First-principles data

When Pt(MeCp)Me3 adsorbed on hydroxylated monoclinic HfO2(001), with 7.6 bridging OH per nm² (non-dissociative adsorption, θ = 0.95 nm⁻²) is calculated with r2SCAN+rVV10, the net Bader charge on the adsorbate is 0.03 e and the vacuum level shift on adsorption is -0.57 eV.